Simulation summary

the reaction SiBr3Cl* → SiBr3* + Cl* on Si-terminated C49-TiSi2(021) (axes a < c < b)
functional: rev-vdW-DF2
Cl-Si distance in the transition state (breaking bond): 2.31 Å
magnitude of the transition state's imaginary frequency (rigid slab): 71 cm-1
net Bader charge on the adsorbate in the transition state: -0.41 e
zero-point correction to the forward barrier: -0.03 eV

Cl atom transfer from adsorbed Si2Cl6 to the Si-terminated (112) surface of tetragonal MoSi2, leaving SiCl2SiCl3*
functional: rev-vdW-DF2
remark: the saddle is mainly another motion than the bond's breaking
Cl-Si distance in the transition state (breaking bond): 2.18 Å
magnitude of the transition state's imaginary frequency (rigid slab): 38 cm-1
net Bader charge on the adsorbate in the transition state: -0.50 e
zero-point correction to the forward barrier: -0.03 eV

elementary step SiClI* → SiI* + Cl* at the Co/Si-terminated (100) surface of CoSi
functional: rev-vdW-DF2
Cl-Si distance in the transition state (breaking bond): 2.25 Å
magnitude of the transition state's imaginary frequency (rigid slab): 55 cm-1
net Bader charge on the adsorbate in the transition state: -0.08 e
zero-point correction to the forward barrier: 0.00 eV

the reaction SiClI* → SiI* + Cl* on Si-terminated MnP-type RhSi(011) (axes b < a < c)
functional: rev-vdW-DF2
Cl-Si distance in the transition state (breaking bond): 3.49 Å
magnitude of the transition state's imaginary frequency (rigid slab): 104 cm-1
net Bader charge on the adsorbate in the transition state: -0.09 e
zero-point correction to the forward barrier: -0.01 eV